Measurements on Na3VO4 (cubic) find a density of 2.722 g/cm³. With r2SCAN, we obtain for Na3VO4 (sodium orthovanadate) in I-42m a mass density of 2.59 g/cm³ and a cohesive energy per atom of 4.73 eV/atom.

Calculations on Na2ScInS4 in R-3m with HSE06 yield a calculated electronic band gap of 2.9 eV.